{"formula": "amorphous In-Ga oxide (In:Ga = 2:1)", "case": "10 non-hydroxyl O atoms (those within 4 Å of the defect) at interstitial H (charge -1; as a hydroxyl; nearest metals In at 2.8 Å, In at 2.9 Å, Ga at 2.9 Å, In at 3.0 Å and In at 3.1 Å)", "xc": "r²SCAN", "remark": "not checked against measurements; a learned potential made the glass; metals trap two of the electrons, and in HSE06 such forms are almost never as stable as charge +1; includes a lasting rearrangement of the glass; without the cell's charged background, about 0.2 eV higher per unit of positive charge", "initial-state ⟨E_B(defect) − E_B(no defect)⟩ for the O 1s level of the same atoms [eV]": -0.05}
{"formula": "commensurately strained Al₀.₂₅Ga₀.₇₅N on (0001) GaN", "case": "N atom (bonded to 4 Ga at 1.93 to 1.97 Å; 3.2 Å from the defect's centre; 4.2 Å into the GaN from the interface at the Ga face (0001) of GaN) at an N vacancy (charge +1; 4.2 Å into the GaN from the interface at the Ga face (0001) of GaN) in a stack", "xc": "PBEsol ΔSCF on HSE06 geometries", "remark": "atoms' shifts narrowly missed their lab check; one small model of the interface; the alloy is an ordered stand-in", "shift in the nitrogen 1s core-electron binding energy from its mean inside the pristine GaN [eV]": 0.37, "N 1s initial-state shift with respect to the average binding energy in the interior of the GaN without the defect [eV]": 0.49, "screening contribution to the N 1s core-level shift, referenced to the average inside the GaN without the defect [eV]": -0.12}
{"formula": "Sn(NMe2)4 adsorbed on bare Pd(111)", "case": "coverage 0.95 per nm², intact", "xc": "r2SCAN+rVV10", "remark": "partly dissociated, with a bond stretched by over 18%", "surface deformation energy [eV]": 0.08, "molecular deformation energy on adsorption [eV]": 2.99, "interaction term of the adsorption energy, with adsorbate and surface in their deformed geometries [eV]": -7.13, "adsorption energy contribution from nonlocal vdW correlation [eV]": -1.39}
{"formula": "TiC", "sg": "Fm-3m", "case": "Ca migration by the vacancy mechanism, on Ti's site, paired with a vacancy of Ti", "xc": "r²SCAN", "Bader charge on Ca at the saddle point [e]": 1.25, "m_Ca at the TS [Bohr magnetons]": 0, "relaxation volume at the saddle point [Å3]": 11.8, "nearest calcium-carbon distance at the transition state [Å]": 2.32, "nearest calcium-titanium distance at the transition state [Å]": 2.99}
{"formula": "Ta in place of Hf at the 180° domain wall on (100) in polar orthorhombic (Pca21) HfO2", "case": "with the tetragonal pattern reversed and the polar layers in register, charge +1, defect at (0, 0, 0) of the non-polar parent's cell, one defect per 51 Å² of wall", "xc": "r2SCAN+rVV10", "shortest bond distance around Ta at the energetically preferred domain-wall site [Å]": 1.90, "Bader charge of Ta at its most stable site at the domain wall [e]": 3.04, "shortest Ta bond length in the preferred domain [Å]": 1.92, "q_Bader(Ta) in the preferred domain [e]": 3.04}
{"formula": "an extra Mo atom in amorphous Y2Si2O7", "case": "charge +5, Fermi level at mid-gap, mean over cells' lowest sites", "xc": "r2SCAN+rVV10 on r2SCAN geometries", "remark": "not checked against measurements; a learned potential made the glass", "solution energy with bulk molybdenum as the reference state [eV]": 4.81, "formation energy with μ_Mo set to the energy of an isolated Mo atom [eV]": -1.17}
{"formula": "normal Hf–O bond near the HfO₂/GaAs interface on the (110) face", "case": "1.8 Å into the amorphous HfO2 from interface 1, the upper (110) face of GaAs against HfO2, total charge 0, reaction: Hf-O + H2 → Hf-H + H-O", "xc": "HISS", "remark": "one path at one site in one model; the products have a lower arrangement; not checked against measurements", "final-state energy, E_FS, with the bare neutral site and H₂ in the gas phase as the energy zero [eV]": 1.26}
{"formula": "CH₃N(CH₃)CH₂CH₂NCH₃* on Al-terminated Ni₂Al₃(101̄1)", "xc": "r2SCAN+rVV10//rev-vdW-DF2", "remark": "the same calculation in rev-vdW-DF2 missed its lab check", "ΔE_form with CH₄, NH₃ and H₂ gases as the energy reference [eV]": 3.27}
{"formula": "clean GaP(110) slab", "case": "reaction H2Se(g) → SeH* + H* (dissociative adsorption; SeH goes to the Ga atom and H to the P atom) at two bonded surface atoms (bare Ga and bare P), simulation cell of area 1.25 nm²", "xc": "r2SCAN+rVV10", "remark": "charges from the smooth valence density", "combined Bader charge of the gas-phase-derived atoms at the saddle point [e]": -0.13, "adsorbed-product Bader charge summed over the atoms from the gas [e]": -0.81}
{"formula": "amorphous In-Ga oxide (In:Ga = 3:1)", "case": "In atom (bonded to 6 O; 3.28 Å from the defect) at interstitial H (charge +1; as a hydroxyl; nearest metals In at 2.6 Å, In at 2.6 Å, In at 2.6 Å, In at 2.8 Å and In at 3.2 Å)", "xc": "HSE06 on r2SCAN geometries", "remark": "such values missed their lab check, which had only other elements; a learned potential made the glass; includes a lasting rearrangement of the glass", "¹¹⁵In quadrupolar coupling constant C_Q [MHz]": 225}
{"formula": "diffusion of the pair of substitutional S and a vacancy on Si sites along the (111) twin boundary in MnP-type NiSi", "xc": "r²SCAN", "remark": "not checked against measurements", "segregation energy of the defect from the NiSi lattice interior (negative = trapped at the boundary) [eV]": -1.14}
{"formula": "HF-induced Si–H bond breaking in the silicon model cluster SiH(SiH₃)₂–H in water", "case": "2 additional explicit H₂O, etchant at 1 mol L⁻¹, alternative pathway (direct, no adduct) rather than the lowest found", "xc": "ωB97M-V/C-PCM//B3LYP-D4", "remark": "this method missed its lab check", "ΔG‡(25 °C, largest rise from reactants or any earlier minimum) [kJ mol⁻¹]": 140.4}